Simulation summary

1. ordered Cd0.2Zn0.8Te (space group P3m1, #156): HSE06+SOC undoped conductivity over relaxation time (a, 900 K) 0.00016 ×10¹⁸ per Ω m s
2. Sr2WN3 (space group P-1): r2SCAN+SOC (remark: The undoped crystal's own electrons and holes change the coefficient by 10 μV/K or more up to 10¹⁹ per cm³ at 900 K, and the second set's often at heavier doping and lower temperature too. Those values, of which some even have their sign reversed, hang on the gap, and on giving electrons and holes the same relaxation time. r2SCAN usually makes a gap too narrow. HSE06 gives these bands a gap of 1.71 eV) undoped conductivity over relaxation time (best conducting, 600 K) 0.00025 ×10¹⁸ per Ω m s, undoped conductivity over relaxation time (best conducting, 900 K) 0.017 ×10¹⁸ per Ω m s, undoped conductivity over relaxation time (second, 600 K) 0.00022 ×10¹⁸ per Ω m s, undoped conductivity over relaxation time (second, 900 K) 0.014 ×10¹⁸ per Ω m s, undoped conductivity over relaxation time (third, 600 K) 0.00017 ×10¹⁸ per Ω m s, undoped conductivity over relaxation time (third, 900 K) 0.012 ×10¹⁸ per Ω m s
3. Be2GeSiP4 (space group I-4): HSE06+SOC undoped conductivity over relaxation time (900 K) 0.00040 ×10¹⁸ per Ω m s
4. holmium bismuthide (space group Fm-3m, #225): HSE undoped conductivity over relaxation time (300 K) 120 ×10¹⁸ per Ω m s, undoped conductivity over relaxation time (600 K) 120 ×10¹⁸ per Ω m s, undoped conductivity over relaxation time (900 K) 120 ×10¹⁸ per Ω m s
5. Zr3Pd4Bi4 (space group I-42m, #121): HSE06+SOC undoped conductivity over relaxation time (300 K) 5.4e-05 ×10¹⁸ per Ω m s, undoped conductivity over relaxation time (600 K) 0.029 ×10¹⁸ per Ω m s, undoped conductivity over relaxation time (900 K) 0.32 ×10¹⁸ per Ω m s
6. Au2SnS3 (space group Cmc21, #36): r2SCAN+SOC undoped conductivity over relaxation time (900 K) 0.0020 ×10¹⁸ per Ω m s
7. CdZn3Se4 (space group P-43m): r2SCAN+SOC undoped conductivity over relaxation time (900 K) 0.00066 ×10¹⁸ per Ω m s
8. TbAuGe (space group P63mc, #186): r2SCAN+SOC (remark: The undoped crystal's own electrons and holes change the coefficient by 10 μV/K or more up to 10²⁰ per cm³ at 300 K, up to 10²⁰ at 600 K and up to 10²⁰ at 900 K, and the second set's often at heavier doping and lower temperature too. Those values, of which some even have their sign reversed, hang on the overlap, and on giving electrons and holes the same relaxation time. r2SCAN can close a real gap. In the DFT code and without spin-orbit coupling, HSE06 gives these bands no gap) undoped conductivity over relaxation time (a, 300 K) 35 ×10¹⁸ per Ω m s, undoped conductivity over relaxation time (a, 600 K) 40 ×10¹⁸ per Ω m s, undoped conductivity over relaxation time (a, 900 K) 47 ×10¹⁸ per Ω m s, undoped conductivity over relaxation time (c, 300 K) 12 ×10¹⁸ per Ω m s, undoped conductivity over relaxation time (c, 600 K) 16 ×10¹⁸ per Ω m s, undoped conductivity over relaxation time (c, 900 K) 22 ×10¹⁸ per Ω m s